Formula  System  Method  Remark  In 3d XPS binding energy shift vs. the mean over In atoms in the defect-free film [eV]
low-density a-InGaZnO<sub>4</sub> (ρ = 5.53 g/cm³)  In atom (with a share of the trapped electrons; neighbours O at 2.04, 2.10, 2.29 and 2.37 Å; nearest metal Ga at 2.59 Å; 1.54 Å from the defect) at an O vacancy (charge 0; the missing O was bonded to 3 In and 1 Ga; nearest metals In at 1.5 Å, Ga at 1.8 Å, In at 2.6 Å, In at 2.7 Å and Ga at 3.2 Å)  LAK ΔSCF on r²SCAN geometries  not checked against measurements; a learned potential made the glass; includes a lasting rearrangement of the glass  0.00